DFT results

[r2SCAN] WC-type NbN (space group P-6m2, #187), uniaxial [11-20] strain of -2% (remark: without LO-TO splitting): maximum zone-center phonon frequency (no LO-TO splitting) = 542 1/cm
[r2SCAN+D3(BJ)-ATM] SrAgSCl (space group P4/nmm), +1.2% uniaxial strain along [001] (remark: without LO-TO splitting): maximum zone-center phonon frequency (no LO-TO splitting) = 280 1/cm
[PBEsol] ordered Ga0.6In0.4As0.8Sb0.2 (space group Imm2, #44) (remark: without LO-TO splitting): maximum zone-center phonon frequency (no LO-TO splitting) = 250 1/cm
[PET-OMat-S (machine-learned potential)] TiRuFeGe (space group F-43m), +3% uniaxial strain along [001] (remark: without LO-TO splitting): maximum zone-center phonon frequency (no LO-TO splitting) = 263 1/cm